Calculated properties

Crystal & Space group & System & Method & Remark & Result \\
\hline
a-In-Zn-O (cation ratio In:Zn = 1:2) & - & Zn atom (bonded to 4 O; 2.29 Å from the defect) at an O vacancy holding two H (charge 0; as two H on metals; the missing O was bonded to 4 In; nearest metals In at 2.3 Å, In at 2.6 Å, In at 2.6 Å, In at 2.8 Å and Zn at 3.0 Å) & HSE06 on r2SCAN geometries & such values missed their lab check; a learned potential made the glass; the sign means little, as η is near 1 & ⁶⁷Zn quadrupole coupling C_Q (eQV_zz/h) -24.9 MHz \\
Pb_S in free-standing monolayer 2H-WS2 & - & - & HSE & such values missed their lab check & (0/-) thermodynamic transition level above the valence band edge 1.73 eV; (0/-) thermodynamic transition level below the conduction band edge 0.63 eV; (0/-1) transition level referenced to vacuum -4.38 eV; (-/2-) thermodynamic transition level above the valence band edge 2.77 eV; (-/2-) thermodynamic transition level below the conduction band edge -0.41 eV; (-1/-2) transition level referenced to vacuum -3.34 eV \\
amorphous InGaZnO4 of low density (4.75 g/cm³) & - & O atom (bonded to 1 In and 2 Zn; 3.89 Å from the defect) at an O vacancy (charge +2; the missing O was bonded to 1 In, 1 Ga and 1 Zn; nearest metals Zn at 2.0 Å, In at 2.3 Å, Ga at 2.9 Å, Zn at 3.2 Å and Ga at 3.3 Å) & r²SCAN & such values missed their lab check; a learned potential made the glass; the sign means little, as η is near 1 & C_Q(¹⁷O) 2.86 MHz; ηQ 0.94 \\
gas-phase dissociation MoO2(NEtMe)⁺ → MoO2⁺ + NEtMe & - & - & ωB97M-V//ωB97X-D3(BJ) & not checked against measurements & ΔE_diss(0 K) 4.42 eV \\
gaseous SiH2I & - & name: iodosilyl radical & CCSD(T)//ωB97X-D3(BJ) & not checked against measurements & first vertical ionization energy 8.34 eV; EA (vertical) 1.41 eV; AEA 2.18 eV; negative-ion vertical detachment energy 2.74 eV \\
AlH(CH3)2 + SiH2Cl2 → Al(SiHCl2)(CH3)2 + H2 (silylation, gas phase) & - & - & transition-state theory with Eckart tunneling on ωB97M-V//ωB97X-D3(BJ) & not checked against measurements & base-10 logarithm of the high-pressure-limit probability of reaction per collision at 100 °C -19.9; base-10 logarithm of the high-pressure-limit probability of reaction per collision at 200 °C -16.9; base-10 logarithm of the high-pressure-limit probability of reaction per collision at 300 °C -14.9; base-10 logarithm of the high-pressure-limit probability of reaction per collision at 400 °C -13.5 \\
LiPt & P-6m2 & (10-10) surface orientation, [-12-10] transport direction, no grain boundaries, purely diffuse surface scattering & r2SCAN + a Boltzmann size-effect model & not checked against measurements; its bulk resistivity comes from a calculation that missed its lab check & thin-film resistivity at 295 K and 5 nm thickness 7.96 μΩ-cm; thin-film resistivity at 295 K and 10 nm thickness 5.96 μΩ-cm; thin-film resistivity at 295 K and 20 nm thickness 4.78 μΩ-cm \\
the reaction RuO4* → RuO3* + O* on Al-terminated RuAl(100) precovered with 6.5 CH3 per nm² & - & 1.07 nm² cell & r2SCAN+rVV10//rev-vdW-DF2 & the same calculation in rev-vdW-DF2 missed its lab check on clean surfaces' barriers; the barrier may be too high, as the path starts above the reactants' lowest state; the saddle has no imaginary mode on a rigid slab; the layer rearranges into a higher form than its reference, and a lower one may exist & transition-state energy relative to the gas-phase reactant -5.87 eV; transition-state energy relative to that on the clean surface, both referenced to the gas phase 1.65 eV \\
monoclinic HfO2 & P2_1/c & vacancy on the hafnium sublattice (V_Hf), charge -3, spin 1/2, about C1 symmetry, nucleus: Hf with 7 O at 1.91 to 2.30 Å, 2.09 Å from the atom with the most spin & PBEsol on HSE06 geometries & this charge is never the stable one; the isotropic part lacks core polarization & A_iso(¹⁷⁷Hf) -16.8 MHz; axial part (A∥ − A_iso)/2 of the ¹⁷⁷Hf hyperfine tensor 1.51 MHz \\
H interstitial in an amorphous Ga-Zn mixed oxide (Ga:Zn = 1:1 by moles of metal) & - & model 8 (162 atoms/cell) & HSE06 + transition-state theory with r2SCAN prefactors & a learned potential made the glass; the activation energy is too high, to judge by measurements & log10 of the defect diffusion coefficient in cm²/s for charge state +1 at 100 °C -16.1; log10 of the defect diffusion coefficient in cm²/s for charge state +1 at 200 °C -13.0; log10 of the defect diffusion coefficient in cm²/s for charge state +1 at 300 °C -11.0; log10 of the defect diffusion coefficient in cm²/s for charge state +1 at 400 °C -9.7 \\
(2×1) Si(100) with H on every dimer atom, one each & - & etch step (*Ge)2(*SiH)SiH + HCl(g) → (*Ge)2SiHCl + *SiH2 (HCl breaking the Si-Si dimer bond; Ge in place of two of the site's Si neighbours), 1.18 nm² supercell & ωB97M-V//r2SCAN+rVV10 with a CCSD(T) cluster correction & not checked against measurements & reactant adsorption energy before reaction (negative means binding) -0.15 eV; reaction energy relative to the separated reactants -0.95 eV \\
Si0.5Ge0.5(100) 2×1 with a single H bonded to each dimer atom & - & etch step (*Ge)(*Si)SiF2 + HF(g) + H2O(g) → (*Si)SiF3 + *GeH + H2O(g) (HF breaking the Si-Ge back bond, with H2O as the proton's relay; once the site has reacted with 1 HF), Si site with initial bonds d(Si–F) = 1.60 and 1.60 Å, d(Si–Si) = 2.35 Å, d(Si–Ge) = 2.38 Å, A_cell = 1.22 nm² & r2SCAN+rVV10 & this method missed its lab check on barriers; a lower path may exist; one random arrangement of the alloy & activation barrier relative to the adsorbed state 1.06 eV; transition-state energy vs. reactants at infinite separation 0.21 eV; Ea,rev (from the adsorbed products) 1.40 eV \\
Br⁻ formation from gaseous NiClBr by electron-induced ion-pair dissociation, leaving NiCl⁺ & - & - & B2GP-PLYP-D3(BJ)//ωB97X-D3(BJ) & not checked against measurements & 0 K thermochemical limit for the reaction 9.20 eV \\
α-cristobalite SiO2(101) with 4.9 single silanols per nm² & - & Ga atom (in C6H19GaHfN3O2; bonded to 2 O, and to 2 O of the surface) of the adsorbed product of the step Ga-O-H* + Hf(NMe2)4 → Ga-O-Hf(NMe2)3* + HNMe2 (earlier: GaMe3 binds at O-H and loses Me as CH4, then H2O replaces the grafted group's Me with OH, releasing CH4 (twice)), coverage 0.61 per nm² & r2SCAN ΔSCF on r2SCAN+rVV10 geometries & its lab check passed, but had no case like this; its calibration, in a metal, may not carry over; the product may have lower forms & Ga 2p3/2 binding energy (referenced to the vacuum level of the adsorbate-free surface, calibrated to one measured line) 1123.73 eV \\
an isolated pair of neutral Rb atoms & - & lowest electronic state found, relative to the separate atoms & scalar-relativistic PBE0 & not checked against measurements & interaction potential at an internuclear distance of 0.7 Å 691.0 eV; interaction potential at an internuclear distance of 0.8 Å 437.0 eV; interaction potential at an internuclear distance of 0.9 Å 291.3 eV; interaction potential at an internuclear distance of 1 Å 199.7 eV; interaction potential at an internuclear distance of 1.1 Å 139.2 eV; interaction potential at an internuclear distance of 1.2 Å 98.95 eV \\
e + Ge(SiCl3)Cl3 → Cl + Ge(SiCl3)Cl2+ + 2e (dissociative ionization, gas phase) & - & - & PBE0-D3(BJ)//ωB97X-D3(BJ) & not checked against measurements & 0 K thermochemical limit for the reaction 11.54 eV \\